First-principles data

Within PET-OMat-S (machine-learned potential), WRe2 (Fmmm) is found to have a volume per atom of 15.5 Å³/atom. Within PET-OMAD-S+D3(BJ) (machine-learned potential), InGa3TeSe3 (P3m1) (-2.4% biaxial strain in the (0001) plane, other dimensions held) is found to have a strain energy of 10.21 meV per atom and an average of the two in-plane principal stresses (tension taken as positive) of -2.853 GPa. Within r2SCAN+SOC, body-centered tetragonal Sn (I4/mmm, #139) is found to have an average DOS within approximately ±0.2 eV of the Fermi level of 0.501 states/eV per atom and an avg. Fermi velocity vF of 15.94 10⁵ m/s. Within HSE06@PBE, LaYAl2O6 (I-42m) (-3.6% uniaxial strain along [100]) is found to have a calculated Eg (direct) of 5.181 eV. LaVO₃ (R3̄c, #167) was studied in DFT-r2SCAN, where its average DOS within approximately ±0.2 eV of the Fermi level equals 0.534 states/eV per atom, its spin polarization near the Fermi level equals 100 % and its largest on-site spin moment equals 1.808 μ_B. As measured, LaVO3 (distorted perovskite) has an ordered moment of 1.3 μB (for V, 4.2 K, neutron diffraction). HfWN2 (P-6) (+2.25% biaxial strain in the (0001) plane) was studied in DFT-PBEsol, where its calculated band gap equals 0.00 eV. GeSi₃C₄ (P3m1, #156) (lattice fixed to that of PbSi₃C₄) was studied in GFN1-xTB (tight binding) (remark: without LO-TO splitting), where its highest Γ-point phonon frequency equals 665 cm^-1. TaNbO₅ (P2/m, #10) was studied in DFT-PBEsol, where its volume per atom equals 13.8 Å³/atom.